1. pristine InP(110) after adsorption of 8.2 HBr/nm², 1.47 nm² cell: r²SCAN+rVV10 (remark: a rebuilt layer, which a real surface needn't reach) broken backbonds per supercell 11
2. amorphous HfO2 with 6.7 OH per nm², after replacing 5.0 OH per nm² by Br, 1.20 nm² cell: r²SCAN+rVV10 (remark: a rebuilt layer, which a real surface needn't reach; one patch of a glass that a learned potential made) broken backbonds per supercell 2
3. silicon (111) surface, fully hydrogen-terminated with one H per top Si atom, after adsorbing 10.4 H per nm², 1.15 nm² cell: r²SCAN+rVV10 (remark: a rebuilt layer, which a real surface needn't reach) broken backbonds per supercell 6
4. α-quartz SiO2(0001) after exchange of 0.7 O/nm² for F at a F:O ratio of 2:1, starting from the bare siloxane termination, 1.44 nm² cell: r²SCAN+rVV10 broken backbonds per supercell 0.0
5. bromine-modified amorphous InGaZnO4 (bare starting surface, 3.4 substitutions/nm², each replacing one O with 2 Br), 1.16 nm² cell: r²SCAN+rVV10 (remark: a rebuilt layer, which a real surface needn't reach; one patch of a glass that a learned potential made) broken backbonds per supercell 2
6. clean Ru(0001) surface after uptake of 11.9 Br atoms/nm², 0.76 nm² cell: r²SCAN+rVV10 (remark: a rebuilt layer, which a real surface needn't reach) broken backbonds per supercell 9
7. Cl-passivated Si0.5Ge0.5(100)-2×1 (1 Cl/dimer atom) at an added O coverage of 6.5 atoms nm⁻², 1.23 nm² cell: r²SCAN+rVV10 (remark: a rebuilt layer, which a real surface needn't reach; one random arrangement of the alloy) broken backbonds per supercell 9
8. HBr-adsorbed bixbyite In2O3(111) (3.4 HBr/nm², initially bare), 1.78 nm² cell: r²SCAN+rVV10 broken backbonds per supercell 0.0
9. TiO2(110) (rutile, initially clean) following 1:2 O-to-Br exchange of 1.7 O/nm², 1.15 nm² cell: r²SCAN+rVV10 (remark: a rebuilt layer, which a real surface needn't reach; sensitive to the slab's thickness) broken backbonds per supercell 2
10. initially clean Ge(100)-p(2×2) with buckled dimers after adsorption of 3.1 Br atoms per nm², 1.28 nm² cell: r²SCAN+rVV10 broken backbonds per supercell 0.0
11. clean Cu(100) surface after uptake of 7.9 I atoms/nm², 1.01 nm² cell: r²SCAN+rVV10 (remark: a rebuilt layer, which a real surface needn't reach) broken backbonds per supercell 14
12. a rearranged form of bare β-Ga2O3(010), after replacing 5.1 O per nm² by 2 Br each, 1.37 nm² cell: r²SCAN+rVV10 (remark: a rebuilt layer, which a real surface needn't reach) broken backbonds per supercell 6
13. initially clean β-Si3N4(10-10) surface after adsorption of 2.3 HF molecules per nm², 1.32 nm² cell: r²SCAN+rVV10 (remark: a rebuilt layer, which a real surface needn't reach) broken backbonds per supercell 3
14. initially bare RuAl(110), after adsorbing 4.0 O per nm², 1.00 nm² cell: r²SCAN+rVV10 (remark: r2SCAN+rVV10's magnetism here may be an artefact; this coverage is unstable against its neighbours, or a lower structure was missed) broken backbonds per supercell 0.0
15. reconstruction of the F-bearing fluorinated (-111) facet of m-ZrO2, after HF adsorption (0.8 molecules nm⁻²), 1.33 nm² cell: r²SCAN+rVV10 (remark: a rebuilt layer, which a real surface needn't reach) broken backbonds per supercell 2
16. clean Ag(111) surface after uptake of 3.5 Cl atoms/nm², 0.86 nm² cell: r²SCAN+rVV10 broken backbonds per supercell 0.0